{"compound": "Ga0.875V0.125N", "space_group": "P63mc", "system": "random substitutional alloy", "method": "DFT (r2SCAN)", "ΔHf [eV per atom]": -0.66}
{"compound": "Sc0.35In0.65NbO4", "space_group": "P2/c", "system": "random alloy", "method": "DFT (r2SCAN)", "ΔHf [eV per atom]": -2.81}
{"compound": "SnSTe (Te fraction 0.9)", "space_group": "Pnma", "system": "random substitutional alloy", "method": "r²SCAN+rVV10", "ΔHf [eV per atom]": -0.29}
{"compound": "V0.25Mn0.75B2", "space_group": "P6/mmm", "system": "random substitutional alloy", "method": "DFT (r2SCAN)", "ΔHf [eV per atom]": -0.42}
{"compound": "antiperovskite SrPt3P", "method": "DFT (r2SCAN)", "ΔHf [eV per atom]": -0.94}
{"compound": "(Bi0.6335Ga0.3665)2Te3", "space_group": "R-3m", "system": "random substitutional alloy", "method": "r²SCAN+rVV10", "remark": "The cell didn't keep the structure that is given, since its atoms moved up to 1.1 Å from their sites, so its values are those of a distorted form", "ΔHf [eV per atom]": -0.25}
{"compound": "GeSe1.938O0.062", "space_group": "I-42d", "system": "random alloy", "method": "r²SCAN+rVV10", "ΔHf [eV per atom]": -0.34}
{"compound": "1T-ZrS2", "space_group": "P-3m1", "measured": "formation enthalpy = -569 kJ/mol (trigonal)", "method": "r²SCAN+rVV10", "ΔHf [eV per atom]": -1.80}
{"compound": "CuAl(Te0.896Se0.104)2", "space_group": "I-42d", "system": "random substitutional alloy", "method": "r²SCAN+rVV10", "ΔHf [eV per atom]": -0.43}
{"compound": "Ba6Rh2Cu", "space_group": "C2/m", "method": "r²SCAN+rVV10", "ΔHf [eV per atom]": -0.11}
{"compound": "Zn4B6O13", "space_group": "I-43m", "method": "DFT (r2SCAN)", "ΔHf [eV per atom]": -2.31}
{"compound": "PrRh2P2", "space_group": "P4/nmm", "method": "DFT (r2SCAN)", "ΔHf [eV per atom]": -1.20}